Simulation summary

PBEsol + Boltzmann transport with a constant relaxation time run on hexagonal LaAg3Al2 (space group P6/mmm), DFT-r2SCAN optimised crystal structure (remark: the same calculation in r2SCAN missed its lab check on Hall coefficients for a constant mean free path) finished: ordinary RH at 295 K (H ∥ a, low-field limit, negative if electron-like) = -0.310 ×10⁻¹⁰ m³/C, ordinary weak-field Hall coefficient at 295 K with the field along the c axis (negative for electron-like carriers) = 5.23 ×10⁻¹⁰ m³/C, direction-averaged ordinary low-field Hall coefficient RH at 295 K (negative for electrons) = 1.54 ×10⁻¹⁰ m³/C